Relaxed structures from a DFT study of a Si vacancy near the interface of Si2N2O on Si(001)

They can include metastable forms and reference structures, such as a clean host or a free molecule. Learned potentials proposed many of the starting structures, and made any amorphous part.

A periodic cell (H8N50O25Si160, charge +2), relaxed in HSE06:
243
Lattice="11.5491 0 0 0 11.5491 0 -0.0578 0.2343 28.0609" pbc="T T T"
N 11.341 0.197 0.138
O 7.347 7.551 0.124
N 3.516 3.295 0.343
Si 6.557 11.478 0.673
Si 9.538 3.875 0.759
Si 1.383 0.309 0.895
Si 5.104 3.682 0.926
Si 5.871 7.667 0.877
Si 1.371 7.766 0.909
Si 9.723 0.081 0.972
Si 10.482 7.803 1.017
Si 2.101 3.998 1.134
Si 5.83 1.814 2.126
Si 9.634 5.862 2.098
Si 5.957 9.667 2.126
Si 1.894 9.802 2.059
Si 5.58 5.721 2.18
Si 9.555 2.038 2.274
Si 9.767 9.678 2.27
Si 1.678 2.076 2.413
Si 1.93 5.972 2.357
Si 3.891 9.784 3.401
Si 3.811 1.939 3.501
Si 7.644 5.833 3.451
Si 7.642 2.011 3.608
Si 11.485 5.794 3.612
Si 7.791 9.642 3.584
Si 0.097 9.765 3.639
Si 3.826 5.949 3.697
Si 11.38 2.06 3.768
Si 3.822 0.075 4.907
Si 7.7 0.056 4.925
Si 3.825 3.913 4.894
Si 7.678 3.969 4.918
Si 7.683 7.727 4.923
Si 11.537 7.787 4.937
Si 3.86 7.92 4.931
Si 11.518 0.096 5.034
Si 11.481 3.976 5.073
Si 1.923 0.116 6.325
Si 5.756 0.097 6.266
Si 9.578 0.082 6.347
Si 1.92 3.95 6.317
Si 5.742 3.978 6.267
Si 1.92 7.829 6.302
Si 5.768 7.841 6.311
Si 9.602 7.793 6.313
Si 9.549 3.984 6.371
Si 5.756 2.047 7.618
Si 1.903 2.043 7.685
Si 9.575 2.027 7.683
Si 1.919 5.891 7.672
Si 5.734 5.89 7.658
Si 9.589 5.904 7.724
Si 1.893 9.749 7.687
Si 9.573 9.721 7.706
Si 5.76 9.767 7.676
Si 7.647 2.045 9.027
Si 11.506 2.044 9.036
Si 3.843 2.074 9.002
Si 3.826 5.897 9.047
Si 3.831 9.774 9.039
Si -0.012 5.916 9.066
Si 7.647 5.904 9.054
Si 7.651 9.776 9.072
Si 11.521 9.762 9.053
Si 11.515 0.142 10.43
Si 3.837 0.189 10.384
Si 7.653 0.169 10.437
Si 3.813 3.96 10.415
Si 7.668 3.951 10.406
Si 11.471 3.964 10.407
Si 3.829 7.839 10.378
Si 7.637 7.837 10.393
Si -0.013 7.861 10.437
Si 1.852 3.992 11.746
Si 9.557 7.881 11.738
Si 1.933 0.206 11.76
Si 5.715 0.189 11.801
Si 9.583 0.164 11.793
Si 5.744 3.979 11.772
Si 9.561 3.96 11.826
Si 5.724 7.838 11.757
Si 1.951 7.903 11.777
Si 1.852 5.929 13.066
Si 5.735 5.901 13.107
Si 9.513 5.966 13.078
Si 5.696 9.778 13.086
Si 9.501 9.792 13.132
Si 1.999 9.866 13.135
Si 9.631 2.028 13.245
Si 1.825 2.09 13.215
Si 5.815 2.095 13.253
Si -0.011 9.835 14.29
Si 3.799 2.522 14.396
Si 3.782 5.801 14.396
Si 11.448 5.995 14.374
Si 7.621 6.002 14.5
Si 7.522 9.808 14.505
Si 3.909 9.808 14.586
Si -0.025 2.047 14.728
Si 7.747 2.045 14.675
Si 11.422 7.982 15.646
Si 3.622 7.713 15.705
Si 7.875 4.11 15.849
Si 0.005 4.192 15.838
Si 7.402 7.926 15.886
Si -0.023 11.462 15.935
Si 7.517 11.618 16.044
Si 3.829 4.102 16.13
Si 9.477 8.263 16.918
Si 4.241 10.393 17.001
Si 5.997 3.851 17.15
Si 1.692 7.743 17.088
Si 5.319 8.148 17.194
Si 9.475 11.17 17.221
Si 9.764 4.504 17.309
Si 1.769 4.579 17.341
Si 1.841 10.883 17.322
O 9.512 1.083 18.022
N 1.659 6.207 18.04
N 1.693 9.238 18.041
N 6.256 2.353 18.057
N 9.174 9.634 18.099
Si 6.377 0.645 18.205
H 10.015 3.413 18.261
N 4.79 11.48 18.321
N 1.903 0.587 18.543
O 1.523 3.414 18.479
Si 9.826 6.629 18.464
N 6.333 4.76 18.618
O 5.205 7.263 18.599
N 8.322 7.166 19.132
Si 3.447 0.335 19.363
Si 8.88 1.499 19.44
Si 1.73 2.108 19.419
Si 6.688 3.291 19.43
Si 5.473 5.928 19.48
Si 8.406 8.853 19.495
N 11.108 7.095 19.616
N 7.459 0.525 19.667
Si 1.161 6.491 19.702
Si 1.819 9.356 19.731
N 3.409 1.967 19.903
N 8.278 3.049 19.94
H 7.959 6.673 19.94
N 4.105 5.062 20.036
O 6.917 9.363 20.024
O 0.317 9.681 20.278
N 2.229 7.793 20.362
N 2.898 10.565 20.44
O 10.065 1.104 20.466
Si 4.127 3.328 20.633
O 5.73 3.041 20.735
N 1.335 5.246 20.811
Si 10.982 8.395 20.75
N 0.796 2.414 20.911
O 6.331 6.287 20.891
N 9.363 8.802 20.937
Si 2.991 5.372 21.283
Si 7.449 0.353 21.41
Si 6.029 9.507 21.386
Si 10.84 1.985 21.578
N 4.813 8.342 21.63
Si 8.448 3.245 21.659
O 10.06 3.421 21.799
Si 1.323 3.811 21.794
N 5.949 11.148 21.835
N 3.046 3.758 21.855
Si 3.114 7.997 21.86
Si 2.538 10.762 22.126
H 7.733 4.416 22.152
Si 5.897 7.124 22.209
O 0.025 8.039 22.21
N 8.601 10.955 22.258
N 7.999 1.73 22.393
Si 8.81 9.312 22.439
N 3.081 6.46 22.58
N 7.1 8.564 22.577
O 1.159 11.432 22.623
O 3.634 11.663 22.823
N 2.591 9.234 22.876
Si 5.164 0.315 23.205
N 10.736 1.287 23.161
Si 9.084 0.673 23.344
N 5.168 2.017 23.343
H 6.032 2.531 23.442
N 0.779 4.189 23.445
H 6.794 8.84 23.517
N 5.407 6.193 23.566
Si 0.821 0.965 23.806
Si 11.133 8.015 23.758
N 2.174 2.047 23.939
O 7.943 6.158 23.925
N 9.773 9.119 23.87
N 10.53 6.472 24.005
Si 3.762 5.856 24.07
Si 3.845 2.514 24.288
N 3.464 4.213 24.455
Si 11.316 5.057 24.45
Si 2.22 9.329 24.551
Si 1.856 3.579 24.674
Si 6.564 5.895 24.73
N 0.931 8.175 24.814
H 1.807 10.673 24.821
N 5.497 11.313 24.779
Si 9.211 5.923 24.887
N 8.524 11.538 24.859
N 9.861 4.331 25.052
H 5.182 10.397 25.079
O 6.69 4.398 25.274
Si 9.202 10.014 25.254
O 0.546 0.586 25.366
N 3.236 6.722 25.454
O 3.483 9.247 25.635
N 4.12 1.985 25.946
N 0.7 5.49 25.878
Si 1.535 6.951 25.887
O 6.41 7.051 25.855
O 8.068 9.124 26.011
Si 5.444 0.92 26.061
N 6.88 1.903 26.14
N 9.815 1.698 26.29
N 1.616 3.162 26.34
O 8.892 6.637 26.311
O 10.382 10.449 26.279
Si 8.281 0.939 26.356
Si 10.991 0.429 26.512
Si 9.777 3.387 26.477
Si 7.692 7.688 26.639
Si 3.557 7.951 26.641
Si 6.92 3.545 26.659
Si 2.951 2.38 27.144
Si 0.818 4.372 27.26
N 8.399 3.799 27.429
N 1.992 7.697 27.379
O 5.471 11.615 27.452
O 5.796 4.181 27.58
N 10.809 3.949 27.71
O 4.708 8.081 27.73
H 10.003 8.193 27.672
O 2.421 0.969 27.8
N 8.162 0.263 27.994

A periodic cell (H8N50O25Si160, charge +2), relaxed in HSE06:
243
Lattice="11.5491 0 0 0 11.5491 0 -0.0578 0.2343 28.0609" pbc="T T T"
N 11.338 0.208 0.135
O 7.351 7.555 0.117
N 3.513 3.306 0.339
Si 6.556 11.488 0.683
Si 9.54 3.88 0.758
Si 1.38 0.318 0.898
Si 5.103 3.688 0.93
Si 5.875 7.671 0.877
Si 1.369 7.773 0.908
Si 9.722 0.087 0.977
Si 10.479 7.807 1.023
Si 2.096 4.005 1.135
Si 5.828 1.823 2.136
Si 9.632 5.864 2.105
Si 5.957 9.671 2.131
Si 1.889 9.809 2.063
Si 5.579 5.727 2.185
Si 9.552 2.045 2.279
Si 9.764 9.684 2.276
Si 1.672 2.084 2.419
Si 1.924 5.978 2.36
Si 3.886 9.788 3.407
Si 3.804 1.946 3.512
Si 7.641 5.836 3.463
Si 7.64 2.019 3.621
Si 11.481 5.799 3.623
Si 7.787 9.647 3.595
Si 0.092 9.771 3.647
Si 3.821 5.954 3.701
Si 11.375 2.069 3.779
Si 3.816 0.079 4.916
Si 7.694 0.062 4.939
Si 3.817 3.919 4.906
Si 7.671 3.975 4.937
Si 7.675 7.732 4.935
Si 11.528 7.793 4.949
Si 3.85 7.923 4.94
Si 11.511 0.102 5.046
Si 11.472 3.983 5.092
Si 1.917 0.118 6.336
Si 5.747 0.103 6.28
Si 1.914 3.952 6.335
Si 5.731 3.982 6.286
Si 1.91 7.83 6.315
Si 5.756 7.843 6.322
Si 9.594 7.795 6.329
Si 9.572 0.088 6.367
Si 9.54 3.992 6.398
Si 5.741 2.05 7.64
Si 1.901 2.041 7.703
Si 9.566 2.031 7.711
Si 1.908 5.896 7.692
Si 5.714 5.897 7.677
Si 9.562 9.723 7.725
Si 1.885 9.75 7.7
Si 5.745 9.769 7.689
Si 9.575 5.917 7.754
Si 3.832 2.076 9.035
Si 7.632 2.05 9.051
Si 11.507 2.046 9.057
Si 3.81 5.895 9.076
Si 7.622 5.905 9.079
Si 11.528 5.908 9.094
Si 3.819 9.783 9.058
Si 7.633 9.781 9.088
Si 11.514 9.763 9.07
Si 11.514 0.14 10.449
Si 3.821 0.184 10.418
Si 3.79 3.966 10.448
Si 7.623 3.955 10.435
Si 11.489 3.957 10.445
Si 3.817 7.85 10.4
Si 7.603 7.847 10.42
Si 7.615 0.166 10.461
Si -0.006 7.864 10.459
Si 9.547 7.853 11.731
Si 9.563 0.164 11.787
Si 1.914 0.252 11.801
Si 5.71 3.929 11.816
Si 9.545 3.936 11.813
Si 1.849 3.962 11.819
Si 5.695 7.837 11.81
Si 1.956 7.908 11.824
Si 5.692 0.216 11.855
Si 1.898 5.934 13.107
Si 5.712 5.873 13.123
Si 9.543 5.933 13.065
Si 5.647 9.8 13.144
Si 9.506 9.775 13.105
Si 2.011 9.908 13.159
Si 9.556 2.013 13.255
Si 1.918 2.101 13.299
Si 5.601 2.097 13.326
Si -0.015 9.824 14.282
Si 7.651 5.882 14.448
Si 11.472 5.999 14.376
Si 3.807 5.771 14.483
Si 7.539 9.688 14.483
Si 7.605 2.002 14.624
Si 11.489 2.111 14.658
Si 3.874 9.849 14.718
Si 3.725 1.875 14.823
Si 3.747 7.726 15.731
Si 11.48 7.989 15.655
Si 7.516 7.774 15.836
Si 11.235 11.53 15.822
Si 7.843 4.026 15.86
Si 0.01 4.207 15.851
Si 3.796 3.986 16.027
Si 7.264 11.546 16.002
Si 5.077 10.403 16.847
Si 9.534 8.22 16.918
Si 1.81 7.787 17.035
Si 5.923 3.837 17.123
Si 5.541 8.036 17.172
Si 9.252 11.131 17.208
Si 9.754 4.461 17.301
Si 1.839 4.596 17.297
Si 1.262 10.991 17.453
N 1.854 9.43 17.948
O 9.416 1.033 18.001
N 1.707 6.253 18.009
N 6.229 2.334 18.062
N 9.131 9.595 18.081
Si 6.306 0.67 18.329
H 10.038 3.382 18.266
N 4.768 11.405 18.331
N 1.807 0.616 18.538
O 1.514 3.47 18.481
Si 9.831 6.585 18.466
N 6.333 4.744 18.598
O 5.286 7.266 18.62
N 8.334 7.133 19.149
Si 3.397 0.311 19.308
Si 8.858 1.499 19.435
Si 1.712 2.172 19.408
Si 6.684 3.294 19.414
Si 5.499 5.91 19.48
Si 8.401 8.818 19.495
N 11.125 7.082 19.601
N 7.432 0.523 19.699
Si 1.186 6.496 19.659
Si 1.873 9.382 19.691
N 3.397 1.956 19.829
N 8.265 3.043 19.938
N 4.117 5.058 20.019
H 7.976 6.634 19.955
O 6.93 9.358 20.032
O 0.328 9.659 20.146
N 2.261 7.82 20.309
O 10.07 1.115 20.432
N 2.884 10.596 20.429
Si 4.12 3.316 20.591
O 5.717 3.018 20.711
Si 11.002 8.394 20.713
N 1.353 5.268 20.793
N 0.786 2.435 20.896
O 6.346 6.256 20.901
N 9.387 8.811 20.919
Si 3.008 5.364 21.266
Si 7.444 0.349 21.442
Si 6.046 9.499 21.398
Si 10.832 1.995 21.563
N 4.833 8.332 21.617
Si 8.436 3.245 21.658
O 10.048 3.426 21.787
N 3.043 3.74 21.818
Si 1.319 3.832 21.779
Si 3.133 8.002 21.833
N 5.954 11.135 21.859
H 7.715 4.41 22.148
Si 2.542 10.776 22.122
Si 5.912 7.112 22.206
O 0.054 8.095 22.184
N 8.617 10.957 22.253
N 8.003 1.729 22.398
Si 8.832 9.312 22.427
N 3.093 6.463 22.555
N 7.121 8.555 22.572
O 1.156 11.435 22.609
O 3.635 11.685 22.806
N 2.613 9.241 22.853
N 10.74 1.294 23.144
Si 5.161 0.316 23.218
Si 9.094 0.675 23.348
N 5.174 2.018 23.347
N 0.783 4.2 23.428
H 6.039 2.524 23.477
H 6.828 8.819 23.519
N 5.411 6.197 23.565
Si 11.15 8.028 23.735
Si 0.823 0.969 23.799
N 2.173 2.052 23.93
O 7.943 6.156 23.912
N 9.787 9.125 23.86
N 10.538 6.483 23.969
Si 3.765 5.864 24.059
Si 3.846 2.518 24.287
N 3.462 4.219 24.43
Si 11.322 5.07 24.436
Si 2.239 9.331 24.534
Si 1.856 3.586 24.663
Si 6.569 5.894 24.729
N 0.946 8.182 24.791
H 1.832 10.68 24.792
N 5.486 11.316 24.791
Si 9.22 5.937 24.866
N 8.527 11.541 24.854
N 9.868 4.346 25.037
H 5.184 10.398 25.093
Si 9.209 10.018 25.249
O 6.688 4.397 25.27
O 0.542 0.583 25.354
N 3.239 6.728 25.442
O 3.494 9.247 25.622
N 4.118 1.996 25.945
N 0.701 5.502 25.863
Si 1.539 6.96 25.879
O 6.42 7.053 25.85
O 8.069 9.128 25.995
Si 5.44 0.929 26.071
N 6.879 1.907 26.135
N 9.816 1.707 26.275
N 1.617 3.176 26.328
O 8.906 6.653 26.289
O 10.385 10.454 26.274
Si 8.282 0.946 26.358
Si 10.991 0.438 26.51
Si 9.778 3.4 26.467
Si 7.7 7.693 26.635
Si 3.561 7.954 26.637
Si 6.92 3.549 26.659
Si 2.947 2.392 27.144
Si 0.819 4.384 27.255
N 8.402 3.808 27.42
N 1.994 7.706 27.37
O 5.466 11.628 27.46
O 5.795 4.18 27.579
N 10.809 3.961 27.699
O 4.715 8.083 27.722
H 9.996 8.198 27.677
O 2.412 0.982 27.794
N 8.162 0.273 27.993

A periodic cell (H8N50O25Si160, charge +1, net moment 1 μB), relaxed in HSE06:
243
Lattice="11.5491 0 0 0 11.5491 0 -0.0578 0.2343 28.0609" pbc="T T T"
N 11.343 0.197 0.135
O 7.344 7.555 0.121
N 3.517 3.296 0.34
Si 6.557 11.48 0.673
Si 9.54 3.875 0.762
Si 1.384 0.31 0.895
Si 5.105 3.682 0.928
Si 5.869 7.669 0.876
Si 1.371 7.766 0.91
Si 9.724 0.081 0.971
Si 10.482 7.803 1.02
Si 2.101 3.997 1.134
Si 5.831 1.815 2.129
Si 9.636 5.861 2.102
Si 5.956 9.669 2.127
Si 1.894 9.803 2.061
Si 5.58 5.723 2.181
Si 9.556 2.037 2.276
Si 9.768 9.68 2.272
Si 1.679 2.075 2.414
Si 1.93 5.971 2.358
Si 3.89 9.785 3.406
Si 3.811 1.939 3.506
Si 7.644 5.833 3.455
Si 7.643 2.011 3.613
Si 11.487 5.794 3.616
Si 7.79 9.643 3.587
Si 0.097 9.766 3.642
Si 3.826 5.949 3.7
Si 11.382 2.06 3.772
Si 3.822 0.075 4.914
Si 7.7 0.057 4.931
Si 3.825 3.913 4.9
Si 7.677 3.969 4.924
Si 7.682 7.728 4.926
Si -0.01 7.788 4.941
Si 3.86 7.919 4.936
Si 11.519 0.097 5.04
Si 11.482 3.975 5.079
Si 1.923 0.116 6.333
Si 5.756 0.097 6.275
Si 1.921 3.949 6.325
Si 5.742 3.977 6.276
Si 1.921 7.827 6.31
Si 5.767 7.839 6.317
Si 9.603 7.792 6.315
Si 9.578 0.083 6.356
Si 9.549 3.985 6.378
Si 5.754 2.046 7.63
Si 1.905 2.042 7.697
Si 9.574 2.029 7.693
Si 1.921 5.891 7.682
Si 5.733 5.89 7.667
Si 9.59 5.907 7.73
Si 1.895 9.747 7.694
Si 9.573 9.719 7.712
Si 5.758 9.765 7.684
Si 7.647 2.048 9.038
Si 11.506 2.048 9.048
Si 3.843 2.073 9.02
Si 3.831 9.775 9.05
Si -0.013 5.912 9.075
Si 3.827 5.888 9.062
Si 7.649 5.9 9.061
Si 7.651 9.775 9.079
Si 11.521 9.76 9.06
Si 11.517 0.14 10.435
Si 3.837 0.184 10.401
Si 7.647 0.167 10.444
Si 3.814 3.958 10.438
Si 7.657 3.955 10.421
Si 11.484 3.967 10.425
Si 3.829 7.837 10.385
Si 7.634 7.835 10.402
Si -0.009 7.859 10.445
Si 9.558 7.877 11.744
Si 1.925 0.214 11.774
Si 5.72 0.198 11.819
Si 9.581 0.167 11.794
Si 1.855 3.963 11.78
Si 5.745 3.951 11.801
Si 9.561 3.959 11.826
Si 5.721 7.827 11.77
Si 1.954 7.891 11.791
Si 1.869 5.918 13.078
Si 5.719 5.889 13.118
Si 9.514 5.962 13.085
Si 5.691 9.776 13.084
Si 9.5 9.793 13.134
Si 2.002 9.868 13.132
Si 9.629 2.029 13.249
Si 1.875 2.083 13.243
Si 5.762 2.092 13.281
Si -0.008 9.832 14.29
Si 3.782 5.793 14.438
Si 11.455 5.988 14.373
Si 7.615 5.994 14.498
Si 7.517 9.805 14.505
Si 3.794 2.182 14.604
Si 3.907 9.818 14.593
Si -0.013 2.044 14.704
Si 7.728 2.043 14.651
Si 11.428 7.977 15.643
Si 3.625 7.724 15.686
Si 7.862 4.1 15.848
Si 0.018 4.182 15.838
Si 7.398 7.921 15.883
Si -0.021 11.469 15.926
Si 7.518 11.624 16.036
Si 3.822 4.067 16.073
Si 9.478 8.265 16.907
Si 4.247 10.409 16.976
Si 5.966 3.854 17.135
Si 1.708 7.745 17.078
Si 5.311 8.162 17.186
Si 9.478 11.173 17.21
Si 9.764 4.5 17.292
Si 1.807 4.568 17.325
Si 1.847 10.889 17.307
O 9.515 1.083 18.021
N 1.672 6.206 18.031
N 1.695 9.243 18.036
N 6.25 2.358 18.055
N 9.177 9.636 18.095
Si 6.373 0.651 18.191
H 10.009 3.423 18.265
N 4.789 11.483 18.318
Si 9.825 6.626 18.448
N 1.9 0.587 18.544
O 1.523 3.421 18.484
N 6.326 4.765 18.609
O 5.2 7.275 18.598
N 8.326 7.166 19.129
Si 3.448 0.338 19.353
Si 8.876 1.504 19.431
Si 1.731 2.11 19.409
Si 6.683 3.299 19.417
Si 5.468 5.935 19.466
Si 8.41 8.853 19.483
N 11.111 7.096 19.605
N 7.457 0.528 19.664
Si 1.164 6.489 19.682
Si 1.822 9.359 19.721
N 3.407 1.968 19.906
N 8.272 3.053 19.938
H 7.964 6.671 19.936
N 4.103 5.069 20.033
O 6.922 9.364 20.022
O 0.323 9.681 20.282
N 2.23 7.794 20.356
N 2.901 10.567 20.438
O 10.056 1.111 20.467
Si 4.125 3.334 20.623
O 5.728 3.05 20.73
Si 10.986 8.392 20.739
N 1.332 5.254 20.809
N 0.793 2.417 20.909
O 6.326 6.289 20.885
N 9.367 8.804 20.93
Si 2.988 5.378 21.276
Si 7.448 0.356 21.401
Si 6.03 9.508 21.379
Si 10.837 1.993 21.573
N 4.812 8.347 21.631
Si 8.441 3.247 21.653
O 10.053 3.426 21.802
Si 1.323 3.816 21.784
N 5.95 11.148 21.834
N 3.045 3.763 21.851
Si 3.112 8.001 21.851
Si 2.539 10.764 22.119
H 7.727 4.415 22.152
Si 5.895 7.126 22.201
O 0.022 8.033 22.205
N 8.6 10.957 22.255
N 7.994 1.732 22.392
Si 8.812 9.313 22.429
N 3.08 6.464 22.577
N 7.102 8.565 22.572
O 1.161 11.435 22.621
O 3.634 11.654 22.834
N 2.585 9.235 22.871
Si 5.166 0.312 23.201
N 10.734 1.291 23.158
Si 9.082 0.676 23.337
N 5.168 2.014 23.341
H 6.03 2.533 23.419
N 0.779 4.192 23.443
H 6.795 8.841 23.51
N 5.407 6.196 23.562
Si 0.82 0.968 23.8
Si 11.133 8.015 23.751
N 2.174 2.049 23.938
O 7.944 6.159 23.926
N 9.773 9.12 23.864
N 10.529 6.473 24.007
Si 3.762 5.859 24.063
Si 3.845 2.515 24.282
Si 11.316 5.058 24.449
N 3.466 4.215 24.452
Si 2.218 9.329 24.544
Si 1.857 3.581 24.669
Si 6.564 5.898 24.726
N 0.93 8.174 24.81
H 1.8 10.669 24.821
N 5.503 11.315 24.779
Si 9.211 5.923 24.888
N 8.525 11.54 24.857
N 9.861 4.332 25.053
H 5.184 10.4 25.078
Si 9.204 10.016 25.247
O 6.689 4.403 25.276
O 0.545 0.59 25.362
N 3.235 6.722 25.452
O 3.481 9.248 25.629
N 4.121 1.987 25.943
N 0.698 5.493 25.879
Si 1.534 6.952 25.885
O 6.411 7.056 25.852
O 8.071 9.126 26.008
Si 5.445 0.924 26.058
N 6.882 1.906 26.138
N 9.816 1.699 26.29
N 1.618 3.166 26.336
O 8.891 6.638 26.311
O 10.384 10.45 26.274
Si 8.282 0.94 26.354
Si 10.992 0.431 26.509
Si 9.778 3.388 26.478
Si 7.692 7.691 26.637
Si 3.556 7.952 26.637
Si 6.922 3.548 26.659
Si 2.952 2.382 27.14
Si 0.819 4.374 27.259
N 8.401 3.8 27.43
N 1.992 7.7 27.376
O 5.471 11.62 27.45
O 5.798 4.181 27.581
N 10.811 3.949 27.71
O 4.707 8.084 27.726
H 10.003 8.193 27.674
O 2.42 0.972 27.796
N 8.162 0.264 27.992

A periodic cell (H8N50O25Si160, charge +1, net moment 1 μB), relaxed in HSE06:
243
Lattice="11.5491 0 0 0 11.5491 0 -0.0578 0.2343 28.0609" pbc="T T T"
N 11.329 0.208 0.13
O 7.361 7.568 0.1
N 3.506 3.307 0.347
Si 6.554 11.483 0.668
Si 9.534 3.884 0.752
Si 1.367 0.319 0.898
Si 5.098 3.687 0.925
Si 5.89 7.672 0.873
Si 1.363 7.777 0.908
Si 9.714 0.086 0.969
Si 10.472 7.807 1.028
Si 2.088 4.007 1.138
Si 5.816 1.815 2.128
Si 9.625 5.861 2.109
Si 5.954 9.669 2.128
Si 1.875 9.808 2.071
Si 5.579 5.725 2.181
Si 9.541 2.042 2.273
Si 9.755 9.683 2.279
Si 1.66 2.082 2.421
Si 1.916 5.979 2.364
Si 3.878 9.78 3.409
Si 3.794 1.935 3.511
Si 7.633 5.825 3.468
Si 7.628 2.006 3.615
Si 11.472 5.791 3.63
Si 7.778 9.639 3.598
Si 3.817 5.946 3.7
Si 0.077 9.759 3.659
Si 11.361 2.058 3.781
Si 3.802 0.069 4.921
Si 7.678 0.052 4.941
Si 3.805 3.908 4.908
Si 7.655 3.957 4.936
Si 7.659 7.723 4.94
Si 3.837 7.912 4.944
Si 11.507 7.778 4.965
Si 11.494 0.091 5.053
Si 11.455 3.969 5.098
Si 1.901 0.102 6.345
Si 5.733 0.09 6.289
Si 1.899 3.935 6.338
Si 5.719 3.963 6.292
Si 1.897 7.812 6.325
Si 5.74 7.831 6.33
Si 9.565 7.772 6.347
Si 9.551 0.067 6.371
Si 9.517 3.966 6.402
Si 1.882 2.024 7.713
Si 5.728 2.033 7.654
Si 9.541 2.004 7.718
Si 1.889 5.873 7.7
Si 5.697 5.88 7.68
Si 1.865 9.732 7.71
Si 9.533 9.707 7.737
Si 5.726 9.755 7.7
Si 9.533 5.88 7.769
Si 3.815 2.051 9.046
Si 7.615 2.017 9.075
Si 11.478 2.019 9.062
Si 3.798 5.866 9.081
Si 7.58 5.872 9.113
Si 11.495 5.883 9.087
Si 11.486 9.739 9.076
Si 3.799 9.76 9.071
Si 7.606 9.759 9.112
Si 3.797 0.163 10.436
Si 11.44 3.936 10.437
Si 3.804 7.816 10.4
Si 7.587 7.824 10.446
Si 7.585 0.14 10.499
Si 11.482 0.115 10.458
Si 3.776 3.935 10.464
Si 7.579 3.91 10.474
Si 11.497 7.831 10.453
Si 9.541 0.149 11.814
Si 1.885 0.194 11.808
Si 1.81 3.941 11.79
Si 9.512 3.973 11.832
Si 5.672 7.799 11.822
Si 1.917 7.855 11.783
Si 9.527 7.866 11.773
Si 5.648 0.149 11.901
Si 5.663 3.827 11.888
Si 5.737 5.813 13.106
Si 1.845 5.895 13.082
Si 9.535 5.963 13.132
Si 1.963 9.815 13.129
Si 9.489 2.046 13.219
Si 5.618 9.735 13.187
Si 9.486 9.78 13.169
Si 1.774 2.081 13.261
Si 5.547 1.966 13.465
Si -0.009 9.871 14.321
Si 3.794 5.639 14.367
Si 11.484 6.071 14.444
Si 7.622 5.922 14.512
Si 7.502 9.755 14.533
Si 11.383 2.136 14.632
Si 7.625 1.987 14.677
Si 3.783 9.68 14.68
Si 3.463 1.943 14.922
Si 3.808 7.528 15.612
Si 0.054 8.073 15.758
Si 11.512 11.619 15.847
Si 7.832 4.032 15.883
Si 0.002 4.227 15.853
Si 7.513 7.85 15.883
Si 3.775 4.007 16.068
Si 7.525 11.565 16.054
Si 2.184 0.416 16.669
Si 9.588 8.251 16.921
Si 5.914 3.764 17.142
Si 2.026 7.728 17.073
Si 5.464 8.035 17.167
Si 4.033 10.023 17.238
Si 9.516 11.174 17.194
Si 9.75 4.474 17.314
Si 1.833 4.626 17.318
O 9.503 1.074 18.012
N 2.595 9.174 17.983
N 6.149 2.25 18.07
N 1.781 6.239 18.05
N 9.218 9.633 18.068
Si 6.301 0.531 18.182
H 10.048 3.406 18.282
N 1.98 0.829 18.369
N 4.705 11.31 18.356
O 1.54 3.563 18.54
Si 9.851 6.598 18.464
N 6.303 4.665 18.612
O 5.276 7.185 18.587
N 8.362 7.177 19.134
Si 3.409 0.391 19.321
Si 8.861 1.46 19.424
Si 1.772 2.232 19.406
Si 6.65 3.197 19.413
Si 5.515 5.868 19.485
Si 8.452 8.869 19.458
N 11.142 7.029 19.619
Si 2.033 9.35 19.59
N 7.436 0.482 19.657
Si 1.217 6.488 19.69
O 0.426 9.57 19.846
N 3.428 1.993 19.947
N 8.254 3.005 19.906
H 7.972 6.693 19.934
O 6.961 9.351 20.019
N 4.148 5.053 20.103
N 2.27 7.802 20.377
N 2.843 10.66 20.408
O 10.066 1.101 20.451
Si 11.076 8.431 20.622
Si 4.154 3.33 20.693
O 5.75 3.003 20.771
N 1.371 5.271 20.837
N 0.804 2.446 20.901
O 6.39 6.253 20.885
N 9.467 8.886 20.865
Si 3.017 5.385 21.32
Si 7.442 0.345 21.399
Si 6.071 9.49 21.378
Si 10.84 2.007 21.544
Si 8.429 3.238 21.617
N 4.855 8.323 21.617
O 10.041 3.431 21.758
Si 1.337 3.83 21.799
N 5.958 11.123 21.85
N 3.056 3.768 21.897
Si 3.149 8.008 21.864
H 7.723 4.411 22.11
O 0.088 8.218 22.139
Si 2.539 10.803 22.099
Si 5.944 7.104 22.187
N 8.611 10.964 22.244
N 7.991 1.731 22.376
Si 8.878 9.328 22.38
N 7.166 8.543 22.535
N 3.087 6.484 22.613
O 1.148 11.428 22.626
O 3.631 11.729 22.772
N 2.663 9.28 22.859
N 10.738 1.315 23.137
Si 5.16 0.32 23.193
Si 9.087 0.69 23.32
N 5.182 2.023 23.36
N 0.788 4.199 23.447
H 6.05 2.527 23.473
H 6.891 8.805 23.487
N 5.428 6.191 23.554
Si 11.185 8.064 23.688
Si 0.814 0.98 23.794
N 9.806 9.142 23.838
N 2.175 2.053 23.946
O 7.961 6.168 23.899
N 10.573 6.511 23.932
Si 3.783 5.867 24.084
Si 3.849 2.521 24.29
Si 11.341 5.096 24.434
N 3.473 4.223 24.471
Si 2.269 9.363 24.53
Si 1.863 3.587 24.673
Si 6.589 5.894 24.714
Si 9.248 5.978 24.839
N 0.975 8.202 24.766
H 1.862 10.707 24.815
N 5.477 11.322 24.772
N 8.531 11.559 24.84
N 9.881 4.384 25.036
H 5.21 10.392 25.072
Si 9.211 10.031 25.22
O 6.701 4.4 25.263
O 0.533 0.592 25.352
N 3.255 6.731 25.47
O 3.514 9.256 25.63
O 6.436 7.046 25.844
N 0.701 5.533 25.873
Si 1.549 6.985 25.872
N 4.113 1.992 25.953
O 8.062 9.147 25.968
Si 5.435 0.926 26.058
N 6.874 1.909 26.137
Si 8.282 0.954 26.343
N 9.812 1.728 26.277
N 1.61 3.187 26.338
O 8.935 6.695 26.263
O 10.373 10.466 26.268
Si 10.981 0.449 26.502
Si 9.777 3.425 26.456
Si 7.71 7.711 26.614
Si 3.567 7.966 26.646
Si 6.918 3.552 26.652
Si 2.941 2.395 27.146
Si 0.816 4.405 27.255
N 8.398 3.826 27.412
N 1.991 7.734 27.37
O 5.47 11.614 27.445
O 5.788 4.177 27.574
N 10.805 3.979 27.697
O 4.719 8.085 27.732
H 9.992 8.205 27.684
O 2.403 0.986 27.8
N 8.16 0.273 27.983
